Simulation summary

We ran r2SCAN+rVV10 on monoclinic BaNiTe3 (P21/m) and found that its magnetic moment per atom is 0.0 μ_B/atom. We ran r²SCAN on orthorhombic MoCoPt2 (Pmma) (remark: the magnetic order is undecided) and found that its magnetic moment per atom is 0.0 μ_B/atom. We ran HSE06 on monoclinic NiScRhO5 (P21/c) (remark: the magnetic order is undecided) and found that its magnetic moment per atom is 0.2 μ_B/atom. We ran r²SCAN on trigonal CaY2Ag2O5 (P3m1) and found that its magnetic moment per atom is 0.0 μ_B/atom. When TlAgS2 (I-4m2) is calculated with r²SCAN, the magnetic moment per atom is 0.0 μ_B/atom. We ran r2SCAN+U+rVV10 on monoclinic LaFeSnO5 (Pc) and found that its magnetic moment per atom is 0.0 μ_B/atom. When Ni4RhTaO8 (Immm) is calculated with r2SCAN+U, the magnetic moment per atom is 0.0 μ_B/atom. We ran r²SCAN on monoclinic MgSc3GeN5 (Pm) and found that its magnetic moment per atom is 0.0 μ_B/atom. When Fe2Ga2Te5 (P-1) is calculated with r2SCAN+rVV10, the magnetic moment per atom is 0.0 μ_B/atom. When Mg7Al22O40 (Cm) is calculated with r²SCAN, the magnetic moment per atom is 0.0 μ_B/atom. When Co12Pd4N3 (P4/mmm) is calculated with r²SCAN, the magnetic moment per atom is 1.2 μ_B/atom. We ran r2SCAN+U+rVV10 on orthorhombic TiAsO3 (Fmm2) and found that its magnetic moment per atom is 0.0 μ_B/atom. When monoclinic Zn3Ti2N4 (Cm) is calculated with r²SCAN, the magnetic moment per atom is 0.0 μ_B/atom. When tetragonal Li3Y3SnF16 (P-4) is calculated with r²SCAN, the magnetic moment per atom is 0.0 μ_B/atom. When orthorhombic Ag2NbO3 (Pmma) is calculated with r²SCAN, the magnetic moment per atom is 0.0 μ_B/atom. We ran r2SCAN+rVV10 on monoclinic SiP2N4S (Pc) and found that its magnetic moment per atom is 0.0 μ_B/atom. We ran r2SCAN+rVV10 on monoclinic Cr2SnSe5 (P21/m) (remark: the magnetic order is undecided) and found that its magnetic moment per atom is 0.8 μ_B/atom. When rhombohedral FePtInO5 (R3m) is calculated with r2SCAN+U, the magnetic moment per atom is 0.0 μ_B/atom. When LaVO4 (I41/a) is calculated with r²SCAN, the magnetic moment per atom is 0.0 μ_B/atom. When orthorhombic PbPtO2 (Imma) is calculated with r²SCAN, the magnetic moment per atom is 0.0 μ_B/atom. When MnTaN (P4/nmm) is calculated with r²SCAN, the magnetic moment per atom is 0.0 μ_B/atom. When orthorhombic K3LiGe4 (Pnma) is calculated with HSE06, the magnetic moment per atom is 0.0 μ_B/atom. We ran r²SCAN on Y3N (P6322) and found that its magnetic moment per atom is 0.5 μ_B/atom. When hexagonal ScFeGe (P-62m) is calculated with r²SCAN, the magnetic moment per atom is 0.0 μ_B/atom. We ran PBEsol on Ti6Mn9Ga2Si (P6322) and found that its magnetic moment per atom is 0.0 μ_B/atom. When Zr6O2N (Pnnm) is calculated with r²SCAN, the magnetic moment per atom is 0.0 μ_B/atom. When Ba2MoO4 (Immm) is calculated with r2SCAN+U (remark: the magnetic order is undecided), the magnetic moment per atom is 0.0 μ_B/atom. We ran r2SCAN+U on tetragonal Sr4NiO5 (I-4) and found that its magnetic moment per atom is 0.0 μ_B/atom. When tetragonal niobium(III) oxide (P4/m) is calculated with r²SCAN, the magnetic moment per atom is 0.0 μ_B/atom. When hexagonal NiPdGe (P-62m) is calculated with r²SCAN, the magnetic moment per atom is 0.0 μ_B/atom. We ran r²SCAN on monoclinic CuV4O10 (C2/m) (remark: the magnetic order is undecided) and found that its magnetic moment per atom is 0.0 μ_B/atom. When SrSnNbN3 (Pna21) is calculated with r²SCAN, the magnetic moment per atom is 0.0 μ_B/atom.